Calculated properties

(11-20) TaWC2 surface [P-6m2, #187], 7.4 Å thick layer by HSE06 hybrid DFT -> E_vac − EF 4.43 eV
MnPtSe4 [C2/m, #12], freestanding sheet, number of layers: 2 by DFT-LDA (remark: not the ground state) -> E_vac − EF 5.41 eV
(001) HfTiGe surface [I4/mmm, #139], 14.7 Å thick layer by DFT (PBEsol) -> E_vac − EF 3.41 eV
ZrIn3 [I4/mmm], (100) surface, 10.6 Å film by WC -> E_vac − EF 4.21 eV